Simulation summary

| formula | system | theory | remark | result |
|---|---|---|---|---|
| Σ43 (761)[-111] symmetric tilt grain boundary in fcc Ir | - | DFT-r2SCAN | not checked against measurements; may depend on the cell's size | work of separation (W_sep) 4.64 J m⁻² |
| bcc W(110)/W(110) interface with 7 × 10¹⁴ B atoms/cm² between the two sides | written bottom/top, parallel close-packed rows | DFT-r2SCAN | this method missed its lab check; an idealized interface; the parted faces rebuild | lowest work of separation over all cuts 6.18 J m⁻² |
| Sigma-3 (55-1)/(117)[1-10] asymmetric tilt grain boundary in face-centered cubic Cu | - | RPBE | not checked against measurements | work of separation (W_sep) 2.19 J m⁻² |
| the Σ73 (11 5 0)[001] symmetric tilt grain boundary in bcc Mo | - | DFT-PBEsol | not checked against measurements | work of separation (W_sep) 4.71 J m⁻² |
| the (41-53) twin boundary in hcp Ru | - | RPBE | not checked against measurements | work of separation (W_sep) 3.85 J m⁻² |
| Σ59 [1-10](553) STGB in FCC Al | - | RPBE | not checked against measurements | work of separation (W_sep) 1.23 J m⁻² |
| fcc Rh Σ9 (111)/(-1-15) [1-10] asymmetric tilt GB | - | DFT-r2SCAN | not checked against measurements | work of separation (W_sep) 3.75 J m⁻² |